compound & space group & system & theory & remark & result \\
\hline
HI2Lu & No. 194 & +1.6% [11-20] uniaxial strain & r2SCAN+D3(BJ) & - & strain energy 1.469 meV/atom; longitudinal stress in uniaxial tension (+) or compression (−) 1.246 GPa \\
monoclinic ZrO2 & P21/c & -4.5% uniaxial strain along [001] & MACE-MPA-0+D3(BJ) (machine-learned potential) & - & strain energy 11.86 meV/atom; longitudinal stress in uniaxial tension (+) or compression (−) -6.813 GPa \\
SrY4Se5 (strontium yttrium selenide) & No. 166 & shear strain of +0.75% between the [0001] and [1-100] directions & PET-OMAD-S (machine-learned potential) & - & strain energy 0.246 meV/atom; shearing stress (τ) 0.436 GPa \\
cubic titanium disulfide & - & shear strain of +3.38% between the [001] and [110] directions & PET-MAD-S 1.6 (machine-learned potential) & - & strain energy 2.873 meV/atom; shearing stress (τ) 1.385 GPa \\
ordered Hf0.125Zr0.875 & No. 71 & -1.2% biaxial strain parallel to (100) & PET-OMAD-S (machine-learned potential) & - & strain energy 3.455 meV/atom; mean biaxial stress (tension positive) -2.093 GPa \\
Yb-Pt compound YbPt & No. 221 & +1.2% biaxial strain parallel to (111) & PET-OMat-S (machine-learned potential) & - & strain energy 3.173 meV/atom; mean biaxial stress (tension positive) 2.097 GPa \\
PtLi8 & I4/mmm & -3.6% biaxial strain in the (001) plane & PET-OMAD-S (machine-learned potential) & - & strain energy 5.266 meV/atom; mean biaxial stress (tension positive) -1.400 GPa \\
CrGa2O8Te & No. 65 & -2.4% biaxial strain parallel to (001) & DFT (r2SCAN) & doubtful: two programs disagree under PBEsol & strain energy 15.71 meV/atom \\
zinc metavanadate (ZnV2O6) & No. 5 & -1% [100] uniaxial strain & PET-OMat-S (machine-learned potential) & - & strain energy 0.268 meV/atom; longitudinal stress in uniaxial tension (+) or compression (−) -0.464 GPa \\
platinum(II) sulfide (PtS) & No. 131 & +1.5% biaxial strain parallel to (001), zero out-of-plane strain & GFN1-xTB (tight binding) & doubtful: it relaxed to a cell whose proportions differ from the given one's by over 8% & strain energy 6.006 meV/atom; mean biaxial stress (tension positive) 3.334 GPa \\
KBa2BiO5 & Immm & -1.5% biaxial strain in the (010) plane, other dimensions held & LAK & - & strain energy 6.306 meV/atom; mean biaxial stress (tension positive) -3.223 GPa \\
Ca4ZnO5 & I4 & +1% biaxial strain in the (001) plane & rigid-ion Morse (force field) & - & strain energy 2.267 meV/atom; mean biaxial stress (tension positive) 2.758 GPa \\
Mg3Pb4S3Se4 & No. 160 & shear strain of +1.12% between the [11-20] and [0001] directions & DFT (PBEsol) & - & strain energy 0.402 meV/atom; shearing stress (τ) 0.487 GPa \\
ordered Ga0.375Al0.625As & No. 8 & uniaxial strain ∥ [001]: +2.25%, transverse dimensions constant & DFT (PBEsol) & - & strain energy 4.551 meV/atom; longitudinal stress in uniaxial tension (+) or compression (−) 2.867 GPa \\
C2N2S & No. 61 & +1% biaxial strain parallel to (100) & r2SCAN+D3(BJ) & - & strain energy 0.220 meV/atom; mean biaxial stress (tension positive) 0.215 GPa \\
C8H6BrN3O2 & No. 2 & -2.4% biaxial strain parallel to (001) & r2SCAN+D3(BJ) & - & strain energy 1.532 meV/atom; mean biaxial stress (tension positive) -1.081 GPa \\
Ta-Au compound Ta2Au3 & No. 139 & uniaxial strain ∥ [100]: +2%, transverse dimensions constant & PET-OMAD-S (machine-learned potential) & - & strain energy 4.958 meV/atom; longitudinal stress in uniaxial tension (+) or compression (−) 4.711 GPa \\
Nb-Mo-Ir-Co compound Nb2MoIr3Co6 & No. 47 & -2.4% biaxial strain parallel to (001) & DFT (r2SCAN) & doubtful & strain energy 18.16 meV/atom; mean biaxial stress (tension positive) -9.911 GPa \\
CaGa4O7 & C2/c & +2.4% uniaxial strain along [100] & MACE-MPA-0 (machine-learned potential) & - & strain energy 2.213 meV/atom; longitudinal stress in uniaxial tension (+) or compression (−) 2.149 GPa \\
PtAu5 & P-62m & -2% uniaxial strain along [1-100] & DFT (PBEsol) & doubtful & strain energy 3.812 meV/atom \\
MgTiF6 & P-31c & +3% uniaxial strain along [0001], other dimensions held & DFT (r2SCAN) & - & strain energy 2.927 meV/atom; longitudinal stress in uniaxial tension (+) or compression (−) 3.451 GPa \\
CdHg4Se3STe & C2221 & +2% biaxial strain in the (010) plane & PET-MAD-S 1.6 (machine-learned potential) & - & strain energy 2.501 meV/atom; mean biaxial stress (tension positive) 0.655 GPa \\
hexagonal gadolinium oxide & No. 164 & +1.5% biaxial strain parallel to (10-10) & MACE-MPA-0 (machine-learned potential) & - & strain energy 1.873 meV/atom; mean biaxial stress (tension positive) 1.417 GPa \\
Hf4SnS3Se7 & P3m1 & +0.8% uniaxial strain along [1-100] & PET-MAD-S 1.6+D3(BJ) (machine-learned potential) & - & strain energy 0.536 meV/atom; longitudinal stress in uniaxial tension (+) or compression (−) 0.891 GPa \\